Computed values

compound; symmetry; theory; remark; magnetic moment [μB/atom]
Np₂Pt₃Si₄; Amm2; r²SCAN; -; 0.0
Fe5Ge3O12; P1; r²SCAN+U; the magnetic order is undecided; 0.0
RaBaReO₄; P4/nmm; r²SCAN; -; 0.0
KLiZrF6; Immm; r²SCAN; -; 0.0
V₂ZnB₂; P6̄m2; GGA-PBE; -; 0.0
NaCoCrF6; Pc; GGA-PBE; -; 0.0
CuFeO(PO₄); Pnma; r²SCANh; -; 0.0
K₄CuO₄; Cm; r²SCAN; -; 0.1
AgMnTeO₆; C2; GGA-PBE; -; 0.2
KRaCl₃; Cmcm; r²SCAN+rVV10; -; 0.0
V₂H; C2/m; r²SCAN; -; 0.0
ordered Zr₀.₅Ti₀.₅Se; P2₁/m; r²SCAN; -; 0.0
PbCdTeO₆; P312; r²SCAN; -; 0.0
NaMnTe₂; Pc; r²SCAN+rVV10; -; 0.0
ordered K₀.₅Na₀.₅NO₃; R3̄; r²SCAN; -; 0.0
Ba₂ThO₄; I4/mmm; HSE; -; 0.0
Ce₂RhIn₈; P4/mmm; r²SCAN; -; 0.0
Rb2BaPa2O7; I4/mmm; r²SCAN; -; 0.0
Na₂Li₂Cr₃F₁₂; P4₂/n; r²SCAN+U; the magnetic order is undecided; 0.5
LuCuB₅O₁₀; Ibam; r²SCAN; the magnetic order is undecided; 0.1
RbNi₂AsP; P4/nmm; r²SCAN; -; 0.0
AuI; P-31m; r²SCAN+rVV10; -; 0.0
CsC₂N₃; Imm2; r²SCAN; -; 0.0
BaCa₂Br₆; P2₁/c; r²SCAN+rVV10; -; 0.0
Ag2FeSnS4; I-4; r²SCAN; -; 0.0
CrPuO₃; Pnma; r²SCAN+U; -; 0.0
NiPt3O6; Cmmm; r²SCAN+U; -; 0.0
MnFeO₃; R3; r²SCAN+U; -; 0.2
Co2(PO4)F; C2/m; r²SCAN+U+rVV10; -; 0.0
Ta₃Ni₄IrPt₂; C2/m; r²SCAN; -; 0.0
CsMnF₄; P6̄2m; r²SCAN+U+rVV10; -; 0.0
Cs₂CaCrF₆; I4/mmm; r²SCAN+U; the magnetic order is undecided; 0.4